Calculated properties

Formula	Symmetry	Method	Heat of formation [eV per atom]
orthorhombic Ag2HgPbS2Se2	Fmm2	PET-OMat-S (machine-learned potential)	-0.14